First-principles data

amorphous phase of In-Ga-Zn-O with 2:2:1 cation stoichiometry, O atom (bonded to 2 In and 2 Ga; 3.46 Å from the defect) at interstitial H (charge -1; as a hydroxyl; nearest metals Zn at 2.2 Å, In at 2.5 Å, In at 2.6 Å, Ga at 2.7 Å and Zn at 2.7 Å) by HSE06 on r²SCAN geometries (remark: such values missed their lab check; a learned potential made the glass; metals trap two of the electrons, and in HSE06 such forms are almost never as stable as charge +1; includes a lasting rearrangement of the glass) => ¹⁷O quadrupole coupling C_Q (eQV_zz/h) 3.24 MHz
amorphous InGaZnO4 with a low mass density of 5.53 g cm⁻³, O atom (bonded to 1 In and 2 Ga; 3.28 Å from the defect) at an O vacancy (charge +2; the missing O was bonded to 2 In and 2 Zn; nearest metals In at 2.0 Å, Zn at 2.5 Å, In at 2.6 Å, Zn at 3.1 Å and Zn at 3.3 Å) by HSE06 on r²SCAN geometries (remark: such values missed their lab check; a learned potential made the glass; includes a lasting rearrangement of the glass) => ¹⁷O quadrupole coupling C_Q (eQV_zz/h) 6.05 MHz
amorphous InZnO_x (In/Zn = 1/2), O atom (bonded to 2 In and 1 Zn; to 2 In and 2 Zn without the defect; 2.85 Å from the defect) at an O vacancy (charge +2; the missing O was bonded to 4 In; nearest metals In at 2.4 Å, In at 2.4 Å, In at 2.5 Å, In at 2.7 Å and Zn at 3.0 Å) by r2SCAN meta-GGA (remark: such values missed their lab check; a learned potential made the glass; the structure isn't a minimum in HSE06; the sign means little, as η is near 1) => ¹⁷O quadrupole coupling C_Q (eQV_zz/h) -4.80 MHz, electric field gradient asymmetry parameter 0.99
amorphous phase of In-Ga-Zn-O with 2:1:1 cation stoichiometry, O atom (bonded to 2 Ga and 1 Zn at 1.83 to 1.93 Å), defect-free quenched configuration #6 by LAK on r²SCAN geometries (remark: such values missed their lab check; a learned potential made the glass) => ¹⁷O quadrupole coupling C_Q (eQV_zz/h) 6.13 MHz
amorphous InGaO_x (In/Ga = 1/1), O atom (bonded to 2 In and 1 Ga; 2.99 Å from the defect) at interstitial H (charge +1; as a hydroxyl; nearest metals Ga at 2.5 Å, Ga at 2.6 Å, In at 2.7 Å, In at 3.0 Å and In at 3.0 Å) by HSE06 on r²SCAN geometries (remark: such values missed their lab check; a learned potential made the glass) => ¹⁷O quadrupole coupling C_Q (eQV_zz/h) 4.69 MHz
amorphous phase of In-Ga-Zn-O with 1:3:2 cation stoichiometry, O atom (bonded to 1 In, 1 Ga and 2 Zn; 3.32 Å from the defect) at interstitial H (charge +1; as a hydroxyl; nearest metals Zn at 2.2 Å, Zn at 2.4 Å, Ga at 2.4 Å, Zn at 2.5 Å and Zn at 2.5 Å) by HSE06 on r²SCAN geometries (remark: such values missed their lab check; a learned potential made the glass) => ¹⁷O quadrupole coupling C_Q (eQV_zz/h) -3.37 MHz
amorphous phase of In-Ga-Zn-O with 1:1:2 cation stoichiometry, O atom (bonded to 1 Ga and 2 Zn; 3.18 Å from the defect) at an O vacancy (charge 0; the missing O was bonded to 1 In, 1 Ga and 2 Zn; nearest metals Zn at 1.6 Å, In at 1.9 Å, Zn at 2.3 Å, Ga at 2.5 Å and Zn at 3.2 Å) by HSE06 on r²SCAN geometries (remark: such values missed their lab check; a learned potential made the glass; it may ionize in a larger cell; includes a lasting rearrangement of the glass) => ¹⁷O quadrupole coupling C_Q (eQV_zz/h) 6.07 MHz
amorphous phase of In-Ga-Zn-O with 4:1:1 cation stoichiometry, O atom (bonded to 3 In and 1 Zn; 2.82 Å from the defect) at interstitial H (charge -1; as a hydroxyl; nearest metals In at 2.4 Å, Zn at 2.5 Å, In at 2.5 Å, In at 2.8 Å and In at 2.9 Å) by HSE06 on r²SCAN geometries (remark: such values missed their lab check; a learned potential made the glass; metals trap two of the electrons, and in HSE06 such forms are almost never as stable as charge +1; includes a lasting rearrangement of the glass) => ¹⁷O quadrupole coupling C_Q (eQV_zz/h) 2.20 MHz
amorphous phase of In-Ga-Zn-O with 5:1:3 cation stoichiometry, O atom (bonded to 4 In at 2.10 to 2.37 Å), defect-free quenched configuration #3 by r2SCAN meta-GGA (remark: such values missed their lab check; a learned potential made the glass) => ¹⁷O quadrupole coupling C_Q (eQV_zz/h) 0.67 MHz, electric field gradient asymmetry parameter 0.34
amorphous GaZnO_x (Ga/Zn = 2/1), O atom (bonded to 3 Ga at 1.85 to 1.91 Å), defect-free quenched configuration #1 by r²SCAN with semicore states (remark: such values missed their lab check; a learned potential made the glass) => ¹⁷O quadrupole coupling C_Q (eQV_zz/h) 5.14 MHz
amorphous phase of In-Ga-Zn-O with 3:1:2 cation stoichiometry, O atom (bonded to 3 In and 1 Zn; 3.42 Å from the defect) at an O vacancy (charge +2; the missing O was bonded to 2 In and 1 Ga; nearest metals In at 2.2 Å, In at 2.5 Å, Ga at 3.0 Å, Ga at 3.1 Å and In at 3.3 Å) by HSE06 on r²SCAN geometries (remark: such values missed their lab check; a learned potential made the glass; includes a lasting rearrangement of the glass; the sign means little, as η is near 1) => ¹⁷O quadrupole coupling C_Q (eQV_zz/h) 1.90 MHz
amorphous phase of In-Ga-Zn-O with 1:1:4 cation stoichiometry, O atom (bonded to 1 In and 3 Zn at 1.91 to 2.13 Å), defect-free quenched configuration #4 by r²SCAN with semicore states (remark: such values missed their lab check; a learned potential made the glass) => ¹⁷O quadrupole coupling C_Q (eQV_zz/h) 3.08 MHz
amorphous In-Ga-Zn oxide (In:Ga:Zn = 3:1:1), O atom (bonded to 2 In and 1 Ga; 3.80 Å from the defect) at interstitial H (charge +1; as a hydroxyl; nearest metals In at 2.4 Å, In at 2.5 Å, In at 2.6 Å, Ga at 3.1 Å and In at 3.1 Å) by LAK on r²SCAN geometries (remark: such values missed their lab check; a learned potential made the glass; the sign means little, as η is near 1) => ¹⁷O quadrupole coupling C_Q (eQV_zz/h) 3.25 MHz
amorphous In-Zn oxide (In:Zn = 1:5), O atom (bonded to 5 Zn; 2.96 Å from the defect) at interstitial H (charge +1; as a hydroxyl; nearest metals Zn at 2.4 Å, Zn at 2.5 Å, Zn at 2.5 Å, Zn at 2.6 Å and Zn at 2.7 Å) by r2SCAN meta-GGA (remark: such values missed their lab check; a learned potential made the glass; includes a lasting rearrangement of the glass) => ¹⁷O quadrupole coupling C_Q (eQV_zz/h) -1.80 MHz, electric field gradient asymmetry parameter 0.32
non-crystalline In2O3, O atom (bonded to 4 In; 3.19 Å from the defect) at an O vacancy (charge 0; the missing O was bonded to 3 In; nearest metals In at 1.5 Å, In at 1.8 Å, In at 3.0 Å, In at 3.6 Å and In at 3.7 Å) by LAK on r²SCAN geometries (remark: such values missed their lab check; a learned potential made the glass) => ¹⁷O quadrupole coupling C_Q (eQV_zz/h) 1.11 MHz
amorphous phase of In-Ga-Zn-O with 5:1:6 cation stoichiometry, O atom (bonded to 2 In and 2 Zn at 2.01 to 2.29 Å), defect-free quenched configuration #3 by r²SCAN with semicore states (remark: such values missed their lab check; a learned potential made the glass) => ¹⁷O quadrupole coupling C_Q (eQV_zz/h) -3.23 MHz
amorphous phase of In-Ga-Zn-O with 2:1:2 cation stoichiometry, O atom (bonded to 4 In at 2.12 to 2.25 Å), defect-free quenched configuration #1 by HSE06 on r²SCAN geometries (remark: such values missed their lab check; a learned potential made the glass) => ¹⁷O quadrupole coupling C_Q (eQV_zz/h) 1.30 MHz
amorphous phase of In-Ga-Zn-O with 1:2:1 cation stoichiometry, O atom (bonded to 2 Ga and 1 Zn; 2.61 Å from the defect) at interstitial H (charge +1; as a hydroxyl; nearest metals Zn at 2.4 Å, Zn at 2.5 Å, Zn at 2.7 Å, Ga at 3.1 Å and Ga at 3.1 Å) by LAK on r²SCAN geometries (remark: such values missed their lab check; a learned potential made the glass) => ¹⁷O quadrupole coupling C_Q (eQV_zz/h) 5.59 MHz
amorphous InGaO_x (In/Ga = 3/1), O atom (bonded to 2 In and 2 Ga at 1.99 to 2.22 Å), defect-free quenched configuration #1 by r2SCAN meta-GGA (remark: such values missed their lab check; a learned potential made the glass) => ¹⁷O quadrupole coupling C_Q (eQV_zz/h) 2.22 MHz, electric field gradient asymmetry parameter 0.77
amorphous GaZnO_x (Ga/Zn = 1/5), O atom (bonded to 4 Zn; 2.07 Å from the defect) at an O vacancy holding two H (charge +2; as one H on metal and a hydroxyl; the missing O was bonded to 4 Zn; nearest metals Zn at 2.1 Å, Zn at 2.2 Å, Zn at 2.3 Å, Zn at 2.8 Å and Zn at 3.7 Å) by LAK on r²SCAN geometries (remark: such values missed their lab check; a learned potential made the glass) => ¹⁷O quadrupole coupling C_Q (eQV_zz/h) -3.39 MHz
amorphous phase of In-Ga-Zn-O with 2:1:3 cation stoichiometry, O atom (bonded to 2 In, 1 Ga and 1 Zn at 1.96 to 2.41 Å), defect-free quenched configuration #1 by r²SCAN with semicore states (remark: such values missed their lab check; a learned potential made the glass; the sign means little, as η is near 1) => ¹⁷O quadrupole coupling C_Q (eQV_zz/h) 1.65 MHz
amorphous GaZnO_x (Ga/Zn = 1/2), O atom (bonded to 1 Ga and 3 Zn; 2.49 Å from the defect) at interstitial H (charge -1; as a hydroxyl; nearest metals Ga at 2.3 Å, Zn at 2.3 Å, Zn at 2.4 Å, Zn at 2.6 Å and Zn at 2.7 Å) by HSE06 on r²SCAN geometries (remark: such values missed their lab check; a learned potential made the glass; metals trap two of the electrons, and in HSE06 such forms are almost never as stable as charge +1; includes a lasting rearrangement of the glass) => ¹⁷O quadrupole coupling C_Q (eQV_zz/h) -2.59 MHz
amorphous InZnO_x (In/Zn = 1/1), O atom (bonded to 3 In and 1 Zn; 3.67 Å from the defect) at an O vacancy (charge +2; the missing O was bonded to 4 In; nearest metals In at 2.1 Å, In at 2.3 Å, In at 2.6 Å, In at 2.7 Å and Zn at 3.0 Å) by HSE06 on r²SCAN geometries (remark: such values missed their lab check; a learned potential made the glass; includes a lasting rearrangement of the glass) => ¹⁷O quadrupole coupling C_Q (eQV_zz/h) 2.71 MHz